Simulation summary

We ran LDA on tetragonal GeScBiTe4 [I-4m2] (remark: doubtful: the cell and its end members may not have kept one structure) and found that its energy of mixing from GeSc2Te4 and GeBi2Te4 in the I-4m2 structure is 30.30 meV/atom.